SiCl₃ on Cu(111) was studied in rev-vdW-DF2, where its shortest Si-Cu distance (adsorbate Si, surface Cu) equals 2.25 Å, its shortest Cl-Cu distance (adsorbate Cl, surface Cu) equals 2.64 Å and its maximum Cl-Si bond length within the adsorbate equals 2.15 Å.